DFT results

Formula & Space group & Case & Theory & Remark & Result \\
\hline
zinc-blende Ge$_{0.5}$Si$_{0.5}$ & - & cobalt incorporated on the silicon sublattice (Co$_{\mathrm{Si}}$), ordered host, 1×10²⁰ defects per cm³ in charge state 0, spin 2S = 1 & HSE06 (partly with r²SCAN force constants) + T-matrix and Boltzmann transport & the same calculation in r2SCAN missed its lab check; leaves out scattering by the defect's spin or reorientation; rough, as its electronic state depends on the k-points; the real, disordered material conducts heat much less well & phonon thermal conductivity at 300 K with mean free paths limited to 20 nm by boundary scattering 7.05 W/m-K; phonon thermal conductivity at 300 K with mean free paths limited to 100 nm by boundary scattering 12.7 W/m-K; phonon thermal conductivity at 300 K with mean free paths limited to 1000 nm by boundary scattering 18.9 W/m-K \\
the product complex of the gas-phase reaction Al(CH3CH(CH3)O)(CH3)2 + Si(OH)3(Si(OH)3) → Al(CH3CH(CH3)O)(Si(OH)3)(CH3) + Si(OH)3(CH3) & - & singlet; second reactant: a molecular model of an oxygen vacancy, which is an Si-Si bond; surface modeled: silica & PBE0-D3(BJ)//ωB97X-D3(BJ) & not checked against measurements & enthalpy at 298 K with respect to the infinitely separated reactants -146.6 kJ/mol \\
polar orthorhombic (Pca21) HfO$_2$ with La on 6.25% of the cation sites and V on 6.25% of the cation sites & - & cell and ions relaxed to zero stress, single Hf$_{28}$La$_2$V$_2$O$_{64}$ SQS cell & HSE06 & not checked against measurements & cell length a 5.319 Å; unit-cell parameter b 5.061 Å; c lattice parameter 5.100 Å \\
hydroxylated β-Ga$_2$O$_3$(010) (5.8 terminal OH/nm², 5.8 bridging OH/nm²) & - & Mg atom (in C5H5Mg; bonded to 5 C, and to 3 O of the surface) of the adsorbed product of the step O-H* + MgCp2 → O-Mg(C5H5)* + CpH, surface coverage 0.73 nm⁻² & r²SCAN ΔSCF on r²SCAN+rVV10 geometries & not checked against measurements; the product may have lower forms & Mg 2p3/2 core-level shift vs. Mg bonded to 10 C in gas-phase magnesocene -1.38 eV; initial-state part of the Mg 2p3/2 shift (relative to Mg bonded to 10 C in gaseous MgCp2) -0.71 eV; final-state (screening) part of the Mg 2p3/2 shift (relative to Mg bonded to 10 C in gaseous MgCp2) -0.67 eV \\
the gas-phase protolysis TaH2Cp2I + HI → TaHCp2I2 + H2 & - & - & PW6B95-D3(BJ)//ωB97X-D3(BJ) & the same calculation in ωB97M-V missed its lab check on transition metals' reaction enthalpies & enthalpy change of the reaction at 298 K -80.1 kJ/mol \\
ordinary Ge-Ge bond with one extra F, near the interface of GeO$_2$ with Ge(001) & - & at a depth of 1.1 Å in the Ge from interface 1 & HSE06 & one site in one model; a metastable level; this method missed its lab check & thermodynamic transition level ε(+1/0) relative to the Ge valence band maximum 0.52 eV; thermodynamic transition level ε(0/-1) relative to the Ge valence band maximum 0.07 eV \\
monoclinic ZrO$_2$ & P2$_1$/c & carbon–strontium defect pair (C$_{\mathrm{O}}$–Sr$_{\mathrm{Zr}}$), charge 0, on the O site with 3 Zr at 2.05 to 2.16 Å, atom: Sr with 6 O at 2.29 to 2.56 Å and 1 C at 2.76 Å, part of the defect & HSE06 ΔSCF on r²SCAN geometries & such values missed their lab check, which had only other elements & Sr 3d binding energy minus that of strontium substituting for zirconium in charge state -2 1.12 eV \\
Hf$_{0.5}$Zr$_{0.5}$O$_2$/SiO$_2$/Si(001) & - & O atom (bonded to 3 Si at 1.75 to 1.86 Å; 4.3 Å from the defect's centre; 0.1 Å into the amorphous SiO2 from the Si/SiO2 interface at the channel's lower face) at an O vacancy (charge +2; 1.7 Å into the amorphous SiO2 from the SiO2/Hf0.5Zr0.5O2 interface nearest the channel's lower face) in a stack & r²SCAN ΔSCF on HSE06 geometries & atoms' shifts narrowly missed their lab check; one small model of the interface & O 1s chemical shift relative to the same atom in the absence of the defect 2.14 eV \\
initially bare α-quartz SiO2(0001), closed by siloxane bridges, after replacing 2.8 O per nm² by S & - & reaction O(surface) + 1/2 S2(g) → S(surface) + 1/2 O2(g), lateral cell area of 1.44 nm² & HSE06//r²SCAN+rVV10 & not checked against measurements & avg. reaction energy, zero to current coverage 3.05 eV \\
Sn on Ga's site with added H near the interface of amorphous SiO2 on β-Ga2O3(-201) & - & 2.6 Å into the β-Ga2O3 from interface 1 & r²SCAN & one site in one model; a metastable level in HSE06; includes a wider rearrangement of the stack; its depth differs with its charge; the same calculation in HSE06 missed its lab check & (+1/0) charge transition level above the VBM of β-Ga$_2$O$_3$ 2.69 eV \\
the reaction CH3C(CH)NH2* → CH3C(C)NH2* + H* on Co/Si-terminated CoSi2(110) & - & - & RPBE//rev-vdW-DF2 & - & E$_a$ from the adsorbed reactant 1.12 eV \\
amorphous ternary oxide containing indium and zinc in a mole ratio of 1 to 1 & - & Zn atom (bonded to 4 O; 2.79 Å from the defect) at interstitial H (charge -1; as a hydroxyl; nearest metals Zn at 2.4 Å, Zn at 2.5 Å, Zn at 2.8 Å, Zn at 2.8 Å and Zn at 2.8 Å) & LAK on r²SCAN geometries & such values missed their lab check; a learned potential made the glass; it may ionize in a larger cell; metals trap two of the electrons, and in HSE06 such forms are almost never as stable as charge +1 & nuclear quadrupole coupling constant C_Q of ⁶⁷Zn -16.6 MHz \\